Sr4In5Ge2 (space group P2/m)
functional: r2SCAN
Vzz(Ge): -5.93 ×10²¹ V/m²
Ge quadrupolar asymmetry parameter ηQ: 0.38
absolute value of the nuclear quadrupole coupling constant of germanium: 28.1 MHz
Ge NQR frequency ν_NQR (highest line): 4.63 MHz

tetragonal BiOBr (space group P4/nmm)
functional: r2SCAN+rVV10
Vzz(Bi): -11.3 ×10²¹ V/m²
Bi quadrupolar asymmetry parameter ηQ: 0.00
absolute value of the nuclear quadrupole coupling constant of bismuth: 116 MHz
Bi NQR frequency ν_NQR (highest line): 19.3 MHz
Vzz(O): -0.61 ×10²¹ V/m²
O quadrupolar asymmetry parameter ηQ: 0.00

Ca2Ag3Au2 (space group C2/m)
functional: r2SCAN
Vzz(Ca): -1.03 ×10²¹ V/m²
Ca quadrupolar asymmetry parameter ηQ: 0.87
absolute value of the nuclear quadrupole coupling constant of calcium: 1.01 MHz
Ca NQR frequency ν_NQR (highest line): 0.200 MHz

Cu6AgZn12 (space group R-3)
functional: r2SCAN
Vzz(Cu): 0.61 ×10²¹ V/m²
Cu quadrupolar asymmetry parameter ηQ: 0.99
absolute value of the nuclear quadrupole coupling constant of copper: 3.23 MHz
Cu NQR frequency ν_NQR (highest line): 1.86 MHz
Vzz(Ag): 0.87 ×10²¹ V/m²
Ag quadrupolar asymmetry parameter ηQ: 0.00